Simulation summary

| formula | case | functional | remark | Bader charge of the reacting Sr atom at the transition state [e] | Bader charge of the reacting O atom at the transition state [e] | Bader charge of the reacting P atom at the transition state [e] | Bader charge of the reacting F atom at the transition state [e] |
|---|---|---|---|---|---|---|---|
| clean SrO-terminated (001) surface of tetragonal SrTiO3 | etch step PF3(g) → F (on 3 Sr and 1 Ti) + PF2 (on 1 O and 2 Sr) (PF3 breaking its P-F bond), 1.21 nm² cell | r²SCAN+rVV10 | the saddle covers only a later part of the step; the saddle may be that of another motion | 1.66 | -1.56 | 2.34 | -0.85 |